DFT results

rhombohedral Na2CrO4 [No. 148], -1% biaxial strain in the (0001) plane / GGA-PBEsol / static dielectric constant 6.2